When a surface Zr atom (bonded to 6 O and H; 1.3 Å below the adsorbate-free surface's top heavy atom) beside the adsorbed product of the step O-H* + SiH2Cl2 → O-SiH2Cl* + HCl on hydroxyl-covered monoclinic ZrO<sub>2</sub>(-111) with a bridging OH density of 4.5 × 10¹⁴ cm⁻² (at a coverage of 0.75/nm²) is calculated with HSE06 ΔSCF on r2SCAN+rVV10 geometries (remark: its lab check passed, but had no case like this; its calibration, in a metal, may not carry over; the product may have lower forms; less sure for a transition metal in a compound), the core-level Zr 3d5/2 binding energy (from the vacuum level of the adsorbate-free surface, calibrated to one measured line) is 186.26 eV.

We ran r2SCAN on yttrium diffusion via vacancies in NbC [Fm-3m, #225] (substitutional on the Nb site, paired with a Nb vacancy, chemical potentials limited by the elemental phases or spontaneous vacancy formation, competing compounds neglected) (remark: this method missed its lab check; diffusion in real samples may be far faster) and found that its activation energy of diffusion with equilibrium vacancies (Nb-rich) is 7.95 eV and its activation energy of diffusion with equilibrium vacancies (C-rich) is 7.88 eV.

We ran r2SCAN on an O atom (bonded to 4 Zn; 3.44 Å from the defect) at an O vacancy (charge +2; the missing O was bonded to 1 Ga and 3 Zn; nearest metals Ga at 1.8 Å, Zn at 2.0 Å, Zn at 2.3 Å, Zn at 2.5 Å and Ga at 2.9 Å) in amorphous In-Ga-Zn oxide (In:Ga:Zn = 1:1:4) (remark: not checked against measurements; a learned potential made the glass; without the cell's charged background, about 0.2 eV higher per unit of positive charge; with the core hole its sign may differ) and found that its initial-state O 1s binding-energy shift (relative to its element's mean in the defect-free film) is 0.60 eV and its initial-state O 1s binding-energy shift (relative to the same atom without the defect) is 0.39 eV.

We ran r2SCAN on r2SCAN+rVV10 geometries on a C atom (in C4FeO4; bonded to O and Fe; one of 4 alike) of the adsorbed product of the step Fe(CO)5 → Fe(CO)4* + CO on low-cristobalite SiO<sub>2</sub> (101) facet terminated by single silanols at 4.9/nm² (at a coverage of 0.61/nm²) (remark: the product may have lower forms) and found that its Bader charge of C (ground state) is 0.91 e and its range of the initial-state C 1s shifts over the like atoms (highest less lowest) is 0.70 eV.

We ran DD-PBE0 on HSE06 geometries on the complex formed by a sulfur substitutional on oxygen and a copper interstitial defect in monoclinic HfO<sub>2</sub> [P2<sub>1</sub>/c, #14] (charge 0, spin 1/2, on the O site with 3 Hf at a mean 2.08 Å, about C1 symmetry, nucleus: Hf with 7 O at 2.08 to 2.28 Å and 1 Cu at 2.65 Å, 2.65 Å from the atom with the most spin) (remark: hardly checked against measurements for such a metal; this charge is never the stable one; the orbital term is left out, and may be large; the isotropic part lacks core polarization) and found that its isotropic ¹⁷⁷Hf hyperfine coupling a is 31.9 MHz and its axial ¹⁷⁷Hf hyperfine coupling b (A∥ = a + 2b) is 8.74 MHz.

When an O atom (bonded to 3 In and 1 Ga; 3.81 Å from the defect) at an O vacancy (charge 0; the missing O was bonded to 3 Ga; nearest metals Ga at 1.5 Å, Ga at 1.5 Å, Ga at 2.4 Å, Ga at 3.0 Å and Ga at 3.0 Å) in amorphous In-Ga oxide (In:Ga = 1:2) is calculated with r2SCAN (remark: such values missed their lab check; a learned potential made the glass; the sign means little, as η is near 1), the quadrupole coupling C_Q of ¹⁷O is 1.80 MHz and the field-gradient asymmetry η is 0.96.

When an O atom (bonded to 1 Ga and 3 Zn; to 2 Ga and 1 Zn without the defect; 2.22 Å from the defect) at an O vacancy with one H 3.7 Å away (charge -1; as H on metal; the missing O was bonded to 2 Ga and 1 Zn; the metals nearest to the vacant site are Zn at 1.4 Å, In at 1.9 Å, Zn at 2.3 Å, Ga at 3.0 Å and Zn at 3.3 Å) in amorphous 1:1:2 indium-gallium-zinc oxide is calculated with LAK on r2SCAN geometries (remark: such values missed their lab check; a learned potential made the glass; metals trap two of the electrons, and in HSE06 such forms are almost never as stable as charge +1), the quadrupole coupling C_Q of ¹⁷O is 2.91 MHz.

When the reaction HCHO* → CH2* + O* on Ru(0001) precovered with 2.9 PF3 per nm² (1.02 nm² cell) is calculated with harmonic transition-state theory on r2SCAN+rVV10//rev-vdW-DF2 (remark: the same calculation in rev-vdW-DF2 missed its lab check on clean surfaces' barriers; any barrier to entering the layer is left out), the log10 of the reaction probability per collision from the gas (300 °C, if the layer doesn't block it) is 0.0.

When tetragonal Hf<sub>0.5</sub>Zr<sub>0.5</sub>O<sub>2</sub>:Ba,Ta (P42/nmc, 3.12% Ba and 6.25% Ta relative to all cations) (no applied stress, one SQS realization with cell contents Zr<sub>15</sub>Hf<sub>14</sub>Ta<sub>2</sub>BaO<sub>64</sub>) is calculated with r2SCAN+rVV10 (remark: the tetragonal cell is distorted, and is tetragonal only on average), the mean Bader charge of Ta is 3.00 e, the mean Bader charge of Hf is 2.73 e, the mean Bader charge of Zr is 2.69 e, the mean Bader charge of Ba is 1.54 e and the mean Bader charge of O is -1.35 e.

We ran r2SCAN+rVV10 with HSE06 band edges on Re on Ga's site in zinc-blende GaSb [F-43m] (with the pure elements as reservoirs) (remark: an unsure finite-size correction; not checked against measurements) and found that its formation energy with Fermi level in mid gap is 3.44 eV and its most stable charge with Fermi level in mid gap is 0.00 e.

We ran ωB97X-D3(BJ) on the transition state of the gas-phase protolysis SiH2(N(CH3)2)(OH) + H2O → SiH(N(CH3)2)(OH)2 + H2 (singlet path) and found that its H-H distance (forming bond) is 1.13 Å and its H-H Mayer bond order (forming bond) is 0.37.

When wurtzite-type AlN with zinc substituted on 16.7% and titanium on 16.7% of the cation sites (film orientation (0001), +2% biaxial strain, single quasi-random Al<sub>32</sub>Zn<sub>8</sub>Ti<sub>8</sub>N<sub>48</sub> supercell, lowest unconstrained path located for switching 48 formula units) is calculated with r2SCAN+rVV10, the volume per cation site (at the transition state) is 22.40 Å³, the c/a ratio (at the transition state) is 1.539 and the computed band gap (at the transition state) is 1.03 eV.